Calculated properties

DFT-r2SCAN run on V4Fe2Pt3 (space group #139) finished: formation energy = -0.38 eV/atom
DFT-r2SCAN run on Fe6SnSb (space group #187) finished: formation energy = 0.07 eV/atom
DFT-r2SCAN run on Cd5Zn7Se8S4 (space group P1) finished: formation energy = -0.83 eV/atom
r²SCAN+rVV10 run on SnGeAs2 (space group C2/m) finished: formation energy = -0.04 eV/atom